wurtzite-derived Mg$_{2}$SbN$_{3}$, point defect Li$_{Mg}$ by r2SCAN with HSE06 band edges (remark: further charges may be stable) → number of unpaired electrons in the +1 charge state 0.00, number of unpaired electrons in the 0 charge state 1, number of unpaired electrons in the -1 charge state 0.00
orthorhombic YNiAl$_{3}$ (#62), (100) facet, top layer Al, then NiAl by r²SCAN → work function φ 4.38 eV
monoclinic V$_{2}$WO$_{8}$ (#8), point defect H$_{i}$ by r2SCAN with HSE06 band edges (remark: further charges may be stable) → number of unpaired electrons in the +1 charge state 0.00, number of unpaired electrons in the 0 charge state 1
LuRu3O9 (P21/m), (010) surface, ending in LuO2.5 (out of LuO3) over 2 O and, on the other side, ending in 0.5 O (out of LuO3) over 2 O by r²SCAN → average surface energy of the two slab faces 1.27 J/m2, average tensile surface stress (τ$_{11}$ + τ$_{22}$)/2 0.2 N/m